Crystal  Symmetry  Case  Theory  Surface energy σ [J/m²]
InTe5  Cm  (10-1) surface  r2SCAN+rVV10  0.36
Y2In  P63/mmc  (11-20) surface  DFT-PBEsol  1.04